{"compound": "molybdenum silicide (MoSi2)", "space_group": "I4/mmm", "system": "free-standing 1.13 nm thick (110) film, 5 atomic layers thick, top surface covered by an ordered chlorine overlayer at 5.6 atoms nm⁻²", "method": "PBEsol on rescaled r2SCAN geometries", "density of states at the Fermi level (per atom of the conductor) [states/(eV atom)]": 0.433}
{"compound": "tantalum arsenide (TaAs)", "space_group": "I4_1md", "system": "free-standing 1.17 nm thick (001) film, 8 atomic layers thick, inequivalent surfaces, Ta-terminated top covered by an ordered fluorine overlayer at 8.4 atoms nm⁻²", "method": "PBEsol + non-self-consistent spin-orbit coupling on rescaled r2SCAN geometries", "density of states at the Fermi level (per atom of the conductor) [states/(eV atom)]": 0.475}
{"compound": "a-Ti72Si18C10", "system": "melt-quench model", "method": "r2SCAN on PBEsol geometries", "remark": "a learned potential made the glass", "density of states at the Fermi level [states/(eV atom)]": 0.87}
{"compound": "Cu2Al3 intermetallic", "space_group": "P-3m1", "system": "free-standing 2 nm thick (0001) film, 20 atomic planes, both surfaces ending in Al 0.95 Å above the adjacent Cu plane as cut", "method": "r2SCAN", "remark": "magnetic here, unlike the bulk, perhaps spuriously; another spin state competes", "density of states at the Fermi level [states/(eV atom)]": 0.254}
{"compound": "OsSi", "space_group": "Pm-3m", "system": "free-standing 1.46 nm thick (110) film, 7 atomic layers", "method": "RPBE on rescaled r2SCAN geometries", "density of states at the Fermi level [states/(eV atom)]": 0.387}
{"compound": "Ta", "space_group": "Im-3m", "system": "randomly placed Zn atoms on Ta sites, concentration of 3.0 per 100 host sites", "method": "LDA on PBEsol geometries", "density of states at the Fermi level [states/(eV atom)]": 1.2}
{"compound": "Cu3Al", "space_group": "Pmmn", "system": "free-standing 0.98 nm diameter [001] nanowire, with the a axis shorter than b, 28 atoms per repeat, as Al7Cu21", "method": "PBEsol on rescaled r2SCAN geometries", "density of states at the Fermi level [states/(eV atom)]": 0.291}
{"compound": "RuAl intermetallic", "space_group": "Pm-3m", "system": "randomly placed Ni atoms on Ru sites, defect-to-lattice-site ratio 2.8:100, corresponding to 6% of the ruthenium positions", "method": "LDA on PBEsol geometries", "density of states at the Fermi level [states/(eV atom)]": 0.76}
{"compound": "tantalum silicide (TaSi2)", "space_group": "P6_222", "system": "free-standing 0.78 nm thick (10-10) film, 11-atomic-layer slab with two Si-terminated surfaces, each cleaved 0.66 Å above the underlying Si layer", "method": "RPBE on rescaled r2SCAN geometries", "density of states at the Fermi level [states/(eV atom)]": 0.437}
{"compound": "Al3Hf intermetallic", "space_group": "I4/mmm", "system": "free-standing 0.23 nm thick (112) film, D022-type, film of 1 atomic layer", "method": "RPBE on rescaled r2SCAN geometries", "remark": "the relaxation wasn't fully converged; functionals differ widely on its moments", "density of states at the Fermi level [states/(eV atom)]": 1.02}
{"compound": "TiSi2", "space_group": "Fddd", "system": "free-standing 2.98 nm thick (001) film, with a the shortest axis and c the longest, 14 atomic layers, with 5.1 N atoms/nm² adsorbed in an ordered layer on the top face", "method": "RPBE on rescaled r2SCAN geometries", "remark": "functionals differ widely on its moments", "density of states at the Fermi level (per atom of the conductor) [states/(eV atom)]": 0.469}
{"compound": "Al3Zr intermetallic", "space_group": "I4/mmm", "system": "free-standing 0.48 nm diameter [110] nanowire, Strukturbericht D0₂₃, 6 atoms per translational repeat, stoichiometry Al4Zr2", "method": "PBEsol on rescaled r2SCAN geometries", "density of states at the Fermi level [states/(eV atom)]": 0.716}
{"compound": "W", "space_group": "Im-3m", "system": "free-standing 4.94 nm thick (110) film, thickness of 22 atomic planes", "method": "RPBE on rescaled r2SCAN geometries", "density of states at the Fermi level [states/(eV atom)]": 0.494}
{"compound": "tantalum phosphide (TaP)", "space_group": "I4_1md", "system": "free-standing 1.14 nm thick (001) film, 8 atomic layers thick, inequivalent surfaces, Ta-terminated top covered by an ordered nitrogen overlayer at 9 atoms nm⁻²", "method": "r2SCAN", "density of states at the Fermi level (per atom of the conductor) [states/(eV atom)]": 0.353}
{"compound": "a-Ru30Si45N25", "system": "melt-quench model", "method": "LDA on PBEsol geometries", "remark": "a learned potential made the glass", "density of states at the Fermi level [states/(eV atom)]": 0.28}
{"compound": "Rh", "space_group": "Fm-3m", "system": "randomly placed As atoms on Rh sites, concentration of 12.0 per 100 host sites", "method": "LDA on PBEsol geometries", "density of states at the Fermi level [states/(eV atom)]": 1.2}